Relaxed structures from a DFT study of IrOCp adsorbed on Ir(100)

They can include metastable forms and reference structures, such as a clean host or a free molecule. Learned potentials proposed many of the starting structures, and made any amorphous part.

A slab (C5H5Ir81O), relaxed in rev-vdW-DF2 with the first 48 atoms held:
92
Lattice="10.9144 0 0 0 10.9144 0 0 0 25" pbc="T T F"
Ir 0 0 6
Ir 2.729 0 6
Ir 5.457 0 6
Ir 8.186 0 6
Ir 0 2.729 6
Ir 2.729 2.729 6
Ir 5.457 2.729 6
Ir 8.186 2.729 6
Ir 0 5.457 6
Ir 2.729 5.457 6
Ir 5.457 5.457 6
Ir 8.186 5.457 6
Ir 0 8.186 6
Ir 2.729 8.186 6
Ir 5.457 8.186 6
Ir 8.186 8.186 6
Ir 1.364 1.364 7.929
Ir 4.093 1.364 7.929
Ir 6.822 1.364 7.929
Ir 9.55 1.364 7.929
Ir 1.364 4.093 7.929
Ir 4.093 4.093 7.929
Ir 6.822 4.093 7.929
Ir 9.55 4.093 7.929
Ir 1.364 6.822 7.929
Ir 4.093 6.822 7.929
Ir 6.822 6.822 7.929
Ir 9.55 6.822 7.929
Ir 1.364 9.55 7.929
Ir 4.093 9.55 7.929
Ir 6.822 9.55 7.929
Ir 9.55 9.55 7.929
Ir 0 0 9.859
Ir 2.729 0 9.859
Ir 5.457 0 9.859
Ir 8.186 0 9.859
Ir 0 2.729 9.859
Ir 2.729 2.729 9.859
Ir 5.457 2.729 9.859
Ir 8.186 2.729 9.859
Ir 0 5.457 9.859
Ir 2.729 5.457 9.859
Ir 5.457 5.457 9.859
Ir 8.186 5.457 9.859
Ir 0 8.186 9.859
Ir 2.729 8.186 9.859
Ir 5.457 8.186 9.859
Ir 8.186 8.186 9.859
Ir 1.369 1.369 11.832
Ir 4.078 1.368 11.826
Ir 6.815 1.361 11.805
Ir 9.543 1.363 11.816
Ir 1.386 4.093 11.835
Ir 6.811 4.093 11.805
Ir 9.54 4.093 11.812
Ir 1.369 6.817 11.831
Ir 4.078 6.818 11.826
Ir 6.815 6.825 11.805
Ir 9.543 6.824 11.816
Ir 1.362 9.55 11.806
Ir 4.089 9.55 11.816
Ir 6.82 9.55 11.802
Ir 9.544 9.55 11.802
Ir 4.074 4.093 11.852
Ir 8.165 2.724 13.623
Ir 10.898 2.737 13.646
Ir 10.898 5.449 13.646
Ir 8.165 5.462 13.623
Ir 2.722 8.199 13.64
Ir 5.459 8.193 13.626
Ir 8.185 8.19 13.632
Ir 10.904 8.206 13.633
Ir 2.723 10.901 13.64
Ir 5.459 10.907 13.626
Ir 8.186 10.911 13.632
Ir 10.904 10.895 13.633
Ir 5.483 2.671 13.682
Ir 5.483 5.514 13.682
Ir 2.698 2.696 13.839
Ir 2.699 5.49 13.838
Ir 4.426 4.093 15.462
C 0.315 3.34 15.653
C 0.314 4.845 15.652
C 1.734 2.902 15.818
C 1.732 5.285 15.817
H 1.904 1.943 16.317
H 10.46 2.835 16.252
C 2.496 4.094 16.299
H 10.458 5.35 16.25
H 1.901 6.245 16.315
O 5.228 4.088 17.003
H 2.765 4.096 17.372

A slab (C5H5Ir81O), relaxed in rev-vdW-DF2 with the first 48 atoms held:
92
Lattice="10.9144 0 0 0 10.9144 0 0 0 25" pbc="T T F"
Ir 0 0 6
Ir 2.729 0 6
Ir 5.457 0 6
Ir 8.186 0 6
Ir 0 2.729 6
Ir 2.729 2.729 6
Ir 5.457 2.729 6
Ir 8.186 2.729 6
Ir 0 5.457 6
Ir 2.729 5.457 6
Ir 5.457 5.457 6
Ir 8.186 5.457 6
Ir 0 8.186 6
Ir 2.729 8.186 6
Ir 5.457 8.186 6
Ir 8.186 8.186 6
Ir 1.364 1.364 7.929
Ir 4.093 1.364 7.929
Ir 6.822 1.364 7.929
Ir 9.55 1.364 7.929
Ir 1.364 4.093 7.929
Ir 4.093 4.093 7.929
Ir 6.822 4.093 7.929
Ir 9.55 4.093 7.929
Ir 1.364 6.822 7.929
Ir 4.093 6.822 7.929
Ir 6.822 6.822 7.929
Ir 9.55 6.822 7.929
Ir 1.364 9.55 7.929
Ir 4.093 9.55 7.929
Ir 6.822 9.55 7.929
Ir 9.55 9.55 7.929
Ir 0 0 9.859
Ir 2.729 0 9.859
Ir 5.457 0 9.859
Ir 8.186 0 9.859
Ir 0 2.729 9.859
Ir 2.729 2.729 9.859
Ir 5.457 2.729 9.859
Ir 8.186 2.729 9.859
Ir 0 5.457 9.859
Ir 2.729 5.457 9.859
Ir 5.457 5.457 9.859
Ir 8.186 5.457 9.859
Ir 0 8.186 9.859
Ir 2.729 8.186 9.859
Ir 5.457 8.186 9.859
Ir 8.186 8.186 9.859
Ir 1.37 1.365 11.816
Ir 4.096 1.367 11.811
Ir 6.821 1.358 11.831
Ir 9.554 1.359 11.805
Ir 1.362 4.1 11.812
Ir 4.087 4.093 11.83
Ir 6.81 4.081 11.818
Ir 9.549 4.095 11.802
Ir 1.346 6.835 11.821
Ir 4.087 6.826 11.805
Ir 6.823 6.82 11.802
Ir 9.563 6.835 11.798
Ir 1.349 9.535 11.805
Ir 6.828 9.548 11.812
Ir 9.563 9.532 11.821
Ir 4.094 9.556 11.816
Ir 8.211 2.738 13.625
Ir 10.903 2.73 13.617
Ir 2.719 5.48 13.626
Ir 5.466 5.482 13.625
Ir 5.458 8.174 13.617
Ir 8.209 10.905 13.626
Ir 10.893 0.015 13.668
Ir 2.722 2.717 13.667
Ir 5.495 2.767 13.739
Ir 0.007 5.449 13.666
Ir 8.197 5.468 13.677
Ir 2.743 8.164 13.668
Ir 8.177 8.193 13.666
Ir 5.445 10.906 13.668
Ir 2.729 0.002 13.75
Ir 0.882 9.068 14.944
Ir 9.976 7.247 15.005
C 4.888 0.449 15.69
C 3.404 0.681 15.687
C 3.188 2.169 15.689
C 5.53 1.776 15.787
C 4.524 2.796 15.787
H 6.537 1.91 16.18
H 4.669 3.799 16.187
H 2.369 2.573 16.294
H 5.283 10.538 16.293
H 2.811 0.097 16.401
O 10.909 8.18 16.37
